Simulation summary

compound & symmetry & system & functional & result \\
\hline
AuCl (gold chloride) & P6$_3$/mmc, hexagonal & - & PET-OMat-S (machine-learned potential) & min. optical phonon freq. at Γ (imag. as negative) 13.32 cm-1 \\
HfSiSe & P4/nmm, tetragonal & at the lattice parameters of HfSiS & PET-MAD-S 1.6 (machine-learned potential) & min. optical phonon freq. at Γ (imag. as negative) 107.1 cm-1 \\
MgRh$_2$Al intermetallic & Fm$\bar{3}$m, cubic & - & MACE-MPA-0 (machine-learned potential) & min. optical phonon freq. at Γ (imag. as negative) 181.3 cm-1 \\
In5AlSb6 & Cm & - & PET-OMat-S (machine-learned potential) & min. optical phonon freq. at Γ (imag. as negative) 24.47 cm-1 \\
hexagonal WSi$_2$ & - & biaxially strained by +2.4% in the (0001) plane & DFT (PBE) & min. optical phonon freq. at Γ (imag. as negative) 136.2 cm-1 \\
In$_2$Cu intermetallic & Fm$\bar{3}$m, cubic & [001] axis strained by +1.6%, remaining dimensions unchanged & PET-OMat-S (machine-learned potential) & min. optical phonon freq. at Γ (imag. as negative) 102.4 cm-1 \\
ordered Hf$_{0.5}$Zr$_{0.5}$F$_4$ & C222, orthorhombic & - & PBE+D3(BJ) & min. optical phonon freq. at Γ (imag. as negative) 100.9 cm-1; average ε$_∞$ 2.648; isotropically averaged refractive index n(λ → ∞) 1.627 \\
RbLiTa$_2$O$_6$ (rubidium lithium tantalum oxide) & Pmm2, orthorhombic & - & DFT (PBEsol) & min. optical phonon freq. at Γ (imag. as negative) 76.50 cm-1 \\